Simulation summary

Formula & Case & Functional & Nearest-neighbour Si-Si distance of the antisite atom [Å] & Smallest Si-Ti interatomic spacing involving the antisite atom [Å] & Bader charge of the antisite Si atom [e] & V$_{Voronoi}$ of the Si antisite atom [Å^3] \\
\hline
Si substitution for Ti at the (101) TB of C54 TiSi$_2$ & most stable site, one antisite atom per 0.80 nm², with a the shortest axis and c the longest & DFT-r2SCAN & 2.43 & 2.69 & -0.12 & 14.3 \\